Simulation summary

Crystal, Space group, System, Method, Result
CdNa2S4Sn, No. 5, after r2SCAN+rVV10 structural relaxation, G₀W₀@r2SCAN, calculated min. direct gap 3.62 eV
C2GeTi3, No. 194, -, r2SCAN-L, volume per atom 12 Å³ per atom